formula; space group; case; functional; volume [A^3/atom]
CuAl8; I4/mmm; +2% biaxial strain in the (001) plane; HSEsol; 15.9
CsAgS3; C2/c; +2% biaxial strain in the (001) plane; DFT-PBEsol; 27.4